Computed values

r2SCAN run on FePtAu (P4mm, no. 99) finished: net magnetic moment μ = 1.19 Bohr magnetons per atom
r2SCAN+rVV10 run on EuSnBi (I41/amd, no. 141) (remark: the magnetic order is undecided) finished: highest magnetic moment on any atom = 6.82 μB, magnetization = 0.00 T, Fermi-level spin polarization magnitude = 0.0 %, ferromagnetic stabilization energy relative to the lowest competing magnetic order = -3 meV per magnetic atom